DFT results

Compound, Symmetry, System, Functional, Change of the net moment by a vacancy [μB]
trigonal Mn₄Ta₂O₉, P3̄c1, neutral vacant O site, r²SCAN, 0.00